Relaxed structures from a DFT study of Si on Ga's site near the interface of Si3N4 on the polar faces of Al0.25Ga0.75N

They can include metastable forms and reference structures, such as a clean host or a free molecule. Learned potentials proposed many of the starting structures, and made any amorphous part.

A periodic cell (Al40Ga109H42N292Si101, charge -1), relaxed in HSE06:
584
Lattice="11.0371 11.4701 0 -11.9201 11.4701 0 -0.3003 -0.2072 23.7841" pbc="T T T"
H -4.159 10.303 0.03
H 7.288 10.307 0.025
N 0.279 7.247 0.094
N -1.258 1.217 0.491
N -1.737 12.672 0.477
N -0.402 18.1 0.536
N -2.35 4.344 0.68
N -2.752 15.877 0.677
N -7.186 11.099 0.782
N 4.325 11.082 0.767
N 6.541 13.432 0.808
N -4.964 13.462 0.811
N 3.388 14.178 0.833
N 0.308 14.987 0.836
N -5.841 16.503 0.764
N 5.644 16.489 0.776
N 1.682 20.373 0.846
N -1.359 21.152 0.828
N 0.896 3.602 0.908
N -3.173 7.361 0.92
N -6.234 8.047 0.924
N 5.228 8.005 0.922
N 2.207 8.941 0.923
N -0.934 9.66 0.927
N -10.288 11.893 0.949
N -8.206 14.312 0.873
N -3.614 18.837 0.917
N -4.015 10.425 1.02
N 7.47 10.407 1.012
N 1.189 11.87 0.975
N 2.658 17.274 0.97
N 3.039 5.649 1.081
Ga -3.188 13.958 1.238
Ga 8.287 13.978 1.247
Ga 1.726 7.061 1.292
Ga -1.23 7.652 1.314
Al -2.22 10.937 1.342
Al 9.253 10.976 1.322
Ga -1.779 19.327 1.333
Al 0.423 1.709 1.366
Ga -3.622 5.565 1.45
Al 0.823 10.16 1.45
Ga -5.382 11.74 1.428
Ga 6.095 11.738 1.431
Ga -8.575 12.371 1.439
Ga 2.916 12.351 1.434
Al -0.042 13.134 1.358
Ga -6.248 14.684 1.41
Ga 5.248 14.656 1.401
Ga -0.969 16.334 1.393
Ga -4.088 17.043 1.443
Ga 1.349 18.519 1.376
Al 0.395 21.662 1.418
Si 2.533 4.088 1.502
Al 4.736 6.236 1.466
Ga -4.463 8.617 1.548
Ga 6.982 8.615 1.545
Ga -7.573 9.331 1.496
Ga 3.938 9.35 1.526
Ga 2.139 15.558 1.458
Al 4.328 17.735 1.454
Ga -0.637 5.097 1.601
N 9.221 10.921 3.24
N -3.138 13.984 3.25
N 0.357 1.714 3.28
N 2.552 4.007 3.278
N 1.711 7.092 3.34
N -2.265 10.944 3.261
N -0.092 13.223 3.277
N 8.326 13.953 3.27
N -0.963 16.311 3.307
N -1.822 19.302 3.294
N 0.418 21.532 3.326
N -3.657 5.529 3.386
N 4.808 6.314 3.371
N -1.385 7.846 3.359
N -7.585 9.316 3.422
N 3.904 9.313 3.446
N 0.857 10.075 3.363
N -5.398 11.671 3.376
N 6.075 11.655 3.38
N -8.431 12.416 3.379
N 3.049 12.417 3.386
N -6.27 14.789 3.36
N 5.213 14.78 3.365
N 2.128 15.517 3.406
N -4.104 17.011 3.365
N 4.38 17.792 3.379
N 1.287 18.575 3.373
N -0.538 4.718 3.533
N -4.534 8.605 3.461
N 6.941 8.597 3.453
Al 3.009 5.82 3.875
Ga -0.944 9.63 3.935
Ga -10.239 11.892 3.922
Ga 1.24 11.906 3.916
Ga -1.829 12.706 3.945
Ga 9.642 12.699 3.946
Ga -4.923 13.474 3.926
Ga 6.542 13.463 3.933
Ga -2.723 15.75 3.948
Al 2.599 17.291 3.917
Ga -1.378 21.108 3.93
Ga 0.784 3.456 4.007
Ga -2.316 4.242 4.013
Ga -0.066 6.563 3.981
Ga -3.139 7.33 3.984
Al -6.26 8.07 4.013
Al 5.208 8.067 4.02
Al 2.125 8.831 3.984
Ga -4.025 10.422 3.974
Ga 7.445 10.422 3.971
Ga -7.133 11.132 4.034
Ga 4.335 11.134 4.047
Ga -8.017 14.205 3.978
Ga 3.457 14.215 3.989
Ga 0.358 14.982 3.964
Al -5.84 16.523 3.977
Al 5.645 16.517 3.977
Ga -0.477 18.069 3.991
Ga -3.592 18.804 3.978
Al 1.697 20.313 3.996
N 2.986 5.811 5.814
N 2.551 17.304 5.848
N -1.385 1.213 5.904
N -3.157 7.346 5.933
N -6.293 8.121 5.896
N 5.189 8.11 5.898
N -9.317 8.841 5.899
N 2.161 8.832 5.895
N -0.948 9.651 5.902
N -4.063 10.448 5.929
N 7.417 10.441 5.925
N -10.226 11.911 5.894
N 1.249 11.926 5.896
N -1.829 12.696 5.901
N -4.937 13.422 5.9
N 6.533 13.41 5.911
N -8.032 14.214 5.913
N 3.446 14.211 5.934
N 0.328 15.008 5.921
N -2.674 15.764 5.899
N -5.817 16.504 5.858
N 5.652 16.502 5.867
N -0.477 18.02 5.942
N -3.588 18.82 5.914
N -1.387 21.109 5.883
N 0.801 3.504 5.955
N -2.263 4.272 5.962
N -0.034 6.545 5.96
N -7.114 11.123 5.986
N 4.361 11.118 5.996
Ga 2.571 4.037 6.539
Al -0.501 4.78 6.501
Ga -3.622 5.55 6.516
Ga 4.757 6.303 6.503
Al 1.71 7.074 6.477
Ga -1.368 7.862 6.522
Ga -4.506 8.634 6.506
Ga 6.97 8.631 6.505
Al 3.885 9.35 6.517
Al -7.587 9.355 6.523
Ga -10.649 10.129 6.55
Ga 0.827 10.134 6.538
Ga -2.271 10.909 6.544
Ga 9.206 10.903 6.544
Al -5.375 11.674 6.531
Al 6.097 11.669 6.536
Ga 8.305 13.944 6.533
Ga -3.162 13.962 6.513
Ga -6.255 14.719 6.527
Ga 5.22 14.718 6.535
Ga 2.123 15.513 6.52
Al -0.941 16.263 6.522
Ga -4.051 17.019 6.496
Ga 4.326 17.782 6.514
Al 1.278 18.553 6.489
Ga -1.81 19.333 6.533
Ga 0.383 1.711 6.573
Ga -8.471 12.424 6.561
Ga 3.004 12.426 6.566
Ga -0.06 13.199 6.556
N -0.489 4.772 8.413
N 1.729 7.08 8.373
N 6.943 8.615 8.449
N -7.561 9.322 8.415
N 3.92 9.318 8.409
N -5.388 11.681 8.437
N 6.091 11.674 8.441
N -0.933 16.253 8.419
N -4.097 17.015 8.432
N 1.281 18.557 8.381
N 0.413 1.682 8.54
N -2.729 2.481 8.473
N 2.615 3.997 8.492
N -3.663 5.546 8.451
N -6.658 6.308 8.478
N 4.82 6.303 8.465
N -1.378 7.902 8.474
N -4.54 8.622 8.454
N -10.635 10.179 8.522
N 0.846 10.183 8.518
N -2.273 10.911 8.499
N 9.208 10.9 8.497
N -8.5 12.464 8.523
N 2.978 12.464 8.529
N -0.029 13.165 8.53
N -3.167 13.967 8.456
N -6.294 14.745 8.485
N 5.184 14.745 8.496
N 2.165 15.471 8.484
N -1.817 19.371 8.474
Ga -2.283 4.3 9.019
Ga -0.043 6.589 9.006
Ga -3.169 7.354 9.012
Al -6.259 8.082 9.029
Al 5.218 8.078 9.019
Ga -2.725 15.774 9.028
Al -5.819 16.494 9.045
Ga -0.482 18.064 9.025
Ga -3.609 18.82 9.014
Ga -1.396 1.22 9.115
Ga 0.838 3.505 9.124
Al -5.38 5.025 9.057
Ga 3.018 5.807 9.089
Ga -9.327 8.847 9.11
Ga 2.149 8.845 9.097
Ga -4.056 10.402 9.084
Ga 7.423 10.399 9.084
Ga -7.17 11.126 9.064
Ga 4.305 11.123 9.06
Ga -1.836 12.699 9.108
Ga -4.942 13.462 9.09
Ga 6.53 13.458 9.097
Al -8.023 14.217 9.105
Al 3.451 14.22 9.104
Ga 0.399 14.978 9.129
Ga 2.577 17.277 9.091
Ga -0.922 9.684 9.178
Al -10.204 11.911 9.17
Al 1.272 11.915 9.163
Ga -1.364 21.153 9.191
N -2.286 4.307 10.946
N -0.02 6.635 10.935
N -3.143 7.377 10.921
N -6.272 8.079 10.918
N 5.211 8.076 10.908
N -5.795 16.463 10.94
N -0.46 18.106 10.949
N -3.578 18.844 10.921
N -5.358 4.994 10.95
N 2.963 5.836 11.034
N -4.051 10.406 11.05
N 7.428 10.405 11.048
N -7.214 11.041 11.006
N 4.263 11.039 11.002
N -8.016 14.225 11.002
N 3.456 14.23 11.005
N -2.727 15.779 10.952
N 2.52 17.307 11.039
N -1.412 1.286 11.056
N 0.82 3.488 11.124
N -9.303 8.8 11.079
N 2.176 8.799 11.065
N -10.233 11.912 11.091
N 1.241 11.918 11.086
N -1.855 12.762 11.053
N -4.883 13.445 11.061
N 6.591 13.444 11.066
N 0.376 14.964 11.128
N -0.924 9.75 11.201
N -1.365 21.217 11.21
Ga -0.513 4.859 11.512
Ga -0.953 16.331 11.526
Al 0.353 1.701 11.642
Al -2.695 2.574 11.57
Ga -3.62 5.614 11.575
Ga -6.699 6.268 11.561
Ga 4.78 6.266 11.552
Ga -1.386 7.894 11.587
Ga -4.499 8.59 11.563
Ga 6.981 8.589 11.557
Al -7.555 9.259 11.601
Al 3.923 9.256 11.588
Ga -5.456 11.632 11.594
Ga 6.02 11.631 11.59
Al -0.09 13.175 11.643
Al -3.136 14.045 11.577
Ga -6.252 14.692 11.627
Ga 5.223 14.694 11.63
Ga -4.062 17.084 11.58
Ga -1.824 19.363 11.601
Al 1.664 7.068 11.662
Ga -2.348 11.021 11.748
Ga -8.446 12.428 11.707
Ga 3.03 12.429 11.702
Al 1.226 18.537 11.678
Ga 2.603 4.051 11.773
Ga 9.129 11.02 11.756
Ga 2.161 15.523 11.783
Ga -10.539 10.11 11.868
Ga 0.939 10.111 11.851
H 0.241 1.496 13.221
H -0.208 12.985 13.223
H -8.217 12.584 13.288
H 3.263 12.586 13.283
N -2.532 2.945 13.374
N -0.685 5.199 13.436
N 5.013 6.103 13.448
N 6.98 8.276 13.444
N -5.823 11.496 13.428
N 5.657 11.498 13.424
N -2.982 14.419 13.383
N -3.405 5.766 13.49
N -6.473 6.106 13.458
N 1.384 7.163 13.532
N -1.5 7.815 13.479
N -4.507 8.276 13.451
N 4.057 8.688 13.538
N -1.125 16.67 13.453
N -3.844 17.239 13.494
N -1.933 19.282 13.493
N 2.959 4.273 13.645
N -7.428 8.689 13.556
N 0.946 18.626 13.55
N -6.344 14.607 13.727
N 5.129 14.612 13.735
N 2.506 15.754 13.66
N -9.911 9.831 13.818
N 1.572 9.841 13.794
N -2.901 11.479 13.808
N 8.585 11.475 13.801
H -0.018 4.538 13.861
Si -2.325 4.566 13.918
H -7.221 9.622 13.945
H 4.263 9.621 13.928
H -5.373 14.859 13.938
H 6.1 14.87 13.944
Si -2.769 16.037 13.929
H -0.461 16.007 13.878
Si -3.091 7.409 14.003
Si -5.996 7.616 14.045
Si 5.489 7.615 14.032
Si -3.528 18.88 14.005
Si -0.226 6.843 14.091
Si -0.66 18.311 14.115
Si -7.365 16.121 14.207
Si 4.106 16.126 14.219
H 0.455 2.647 14.286
Si 2.378 8.354 14.295
H 0.012 14.132 14.308
Si 1.937 19.818 14.318
H -2.157 10.99 14.359
H 9.321 10.984 14.358
Si -4.521 11.197 14.492
Si 6.962 11.2 14.481
Si -6.307 12.825 14.458
Si 5.177 12.83 14.453
Si -3.077 13.199 14.566
Si 8.407 13.199 14.559
N 0.559 3.39 14.987
N 0.115 14.872 15.011
Si 2.18 3.902 15.108
Si -10.58 10.606 15.116
Si 0.9 10.626 15.085
N 6.83 12.865 15.144
Si 1.734 15.387 15.129
N -4.655 12.864 15.153
N -10.388 12.277 15.385
N 1.093 12.296 15.365
N -0.8 10.673 15.512
N -1.245 22.128 15.536
N -2.274 4.312 15.583
N -2.715 15.797 15.597
N 5.696 7.664 15.741
N -3.02 7.855 15.711
N -8.546 14.213 15.697
N 2.931 14.229 15.709
N -3.455 19.33 15.712
N -1.371 1.838 15.756
N -0.402 6.783 15.83
N -5.796 7.666 15.755
N -4.89 10.187 15.793
N 6.601 10.192 15.782
N -7.257 11.949 15.772
N 4.228 11.963 15.765
N -1.816 13.321 15.762
N -7.214 16.307 15.936
N 4.258 16.32 15.95
N -0.829 18.268 15.868
Si -0.857 3.459 16.008
N -8.673 8.056 16.01
N 2.814 8.065 15.983
Si -1.302 14.941 16.027
Si -0.091 0.815 16.137
Si -0.531 12.295 16.126
Si -8.891 12.656 16.146
Si 2.588 12.667 16.138
H -2.435 5.1 16.195
N 1.953 5.256 16.222
H -2.878 16.59 16.2
Si -4.445 8.595 16.295
Si 7.038 8.601 16.285
N 1.505 16.736 16.257
Si -1.669 7.581 16.738
Si 4.377 7.942 16.726
N 1.289 10.045 16.713
Si -7.109 7.941 16.752
N -10.197 10.027 16.753
Si -6.21 10.875 16.781
Si 5.284 10.887 16.767
Si -7.385 14.82 16.832
Si 4.094 14.83 16.844
Si -2.115 19.063 16.75
H -5.505 13.532 16.937
H 5.979 13.546 16.924
Si 3.439 5.4 17.041
Si 0.485 5.749 16.958
Si 0.051 17.234 17.009
Si -0.359 10.212 17.13
Si 2.998 16.878 17.062
Si -0.808 21.68 17.156
N 4.257 9.595 17.342
N -0.402 4.217 17.441
Si 2.525 9.199 17.401
N -7.241 9.588 17.383
Si -8.972 9.171 17.455
N -0.851 15.698 17.467
N -6.233 13.843 17.584
N 5.251 13.846 17.576
H -4.633 6.065 17.679
H -5.103 17.532 17.7
N -1.178 8.929 17.761
N -0.581 11.796 17.846
N -9.319 12.834 17.793
N 2.152 12.84 17.783
N -1.625 20.397 17.793
N -0.14 0.327 17.862
N -2.048 6.442 17.947
N 4.063 6.713 17.926
N -2.514 17.912 17.946
N 3.498 4.011 18.045
N -4.406 8.782 18.01
N 7.089 8.787 18
N -5.095 11.603 18.039
N 6.41 11.61 18.026
N 3.608 18.188 17.958
N 3.055 15.488 18.062
H -9.889 12.105 18.192
H 1.591 12.106 18.185
N 0.62 6.76 18.348
N 0.166 18.234 18.44
H -3.176 13.629 18.543
Si -3.524 6.014 18.649
H 8.297 13.644 18.569
Si -4.123 10.375 18.733
Si 7.374 10.381 18.727
Si -3.983 17.474 18.655
Si -9.241 14.213 18.797
Si 2.242 14.209 18.8
Si -1.404 3.921 18.889
Si -1.85 15.373 18.907
N -1.812 2.236 18.972
Si -6.031 12.766 19.019
Si 5.468 12.772 19.009
N -2.259 13.693 18.973
N 2.143 8.876 19.115
N -3.111 4.447 19.197
Si -0.859 6.557 19.235
N -9.374 8.866 19.196
N -3.558 15.911 19.204
Si -1.346 17.998 19.229
Si -1.108 0.709 19.281
N -2.509 10.692 19.333
Si -1.549 12.164 19.269
N 8.981 10.695 19.355
Si -1.385 9.314 19.459
Si -1.812 20.786 19.494
Si 4.288 6.288 19.648
Si 1.654 7.269 19.642
Si -4.982 8.136 19.578
Si 6.515 8.143 19.564
Si 3.834 17.761 19.682
N 1.311 3.049 19.821
N -6.95 11.433 19.837
N 4.552 11.42 19.803
N 0.869 14.51 19.828
Si 1.162 18.751 19.794
N -0.513 5.002 19.898
N -0.98 16.463 19.932
N -8.099 13.784 19.985
N 3.39 13.77 19.975
N -6.484 16.387 20.028
N 4.979 16.389 20.029
N 2.594 5.86 20.05
N -3.994 6.864 20.095
N -1.623 7.808 20.144
N -6.592 7.944 20.131
N 4.908 7.937 20.1
N 2.12 17.345 20.13
N -4.413 18.346 20.101
N -4.852 9.771 20.172
N 6.655 9.77 20.168
N -5.521 13.967 20.234
N 5.97 13.976 20.218
N -2.016 19.26 20.173
Si -4.359 4.082 20.301
N 1.706 11.797 20.349
Si -4.812 15.536 20.295
N -0.015 9.908 20.373
Si -9.766 10.093 20.433
Si 1.732 10.065 20.381
N -9.789 11.822 20.384
N -0.471 21.383 20.445
Si 1.145 4.686 20.455
Si 0.692 16.137 20.471
Si 4.794 9.754 20.642
Si 4.466 14.848 20.615
Si -7.022 14.855 20.62
Si -6.7 9.763 20.663
Si -8.158 12.23 20.685
Si 3.338 12.206 20.651
Si 1.119 1.644 20.918
H -0.37 10.697 20.924
Si 0.693 13.071 20.905
N -0.489 0.962 21.005
N -0.927 12.411 20.995
H -0.829 22.2 20.956
N 0.704 7.348 21.111
H 0.211 8.238 21.146
Si -2.792 7.374 21.324
Si -3.222 18.857 21.321
N 0.256 18.842 21.407
H -0.29 19.701 21.361
N -8.346 9.924 21.529
N 3.153 9.896 21.489
Si -4.224 10.097 21.773
Si 7.275 10.111 21.77
N -4.116 4.335 22.035
N -3.548 11.755 22.008
N 7.954 11.764 22.049
N -4.572 15.802 22.037
N 0.811 4.893 22.157
N -1.915 6.029 22.169
N -3.312 8.74 22.17
N 8.208 8.755 22.176
N 5.539 10.155 22.248
N 0.332 16.3 22.185
N -2.374 17.504 22.213
N -5.958 10.18 22.261
H -4.358 12.314 22.291
N 3.626 12.409 22.329
N -7.417 15.135 22.278
N 4.078 15.11 22.271
Si -1.637 1.285 22.406
N 1.658 2.352 22.405
N -1.308 3.067 22.434
H -6.012 6.13 22.405
H 5.471 6.153 22.398
Si -0.108 6.367 22.367
H 7.153 12.3 22.397
N -7.878 12.452 22.376
Si -2.109 12.721 22.381
N 1.229 13.768 22.394
N -1.812 14.506 22.382
Si -0.608 17.711 22.496
Si -2.495 4.429 22.716
Si -2.959 15.877 22.69
Si 4.057 10.828 22.801
Si -7.434 10.858 22.817
Si -6.151 16.231 22.792
Si 5.339 16.214 22.807
Si 0.399 3.45 22.942
Si -8.542 13.936 22.905
Si 2.988 13.882 22.897
Si -0.071 14.817 22.896
H 1.453 20.151 23.611
H -1.714 20.928 23.59
H -3.521 7.318 23.697
H -6.495 7.885 23.689
H 4.955 7.868 23.688
H 1.894 8.718 23.687
H -1.227 9.362 23.693
H -3.966 18.794 23.692
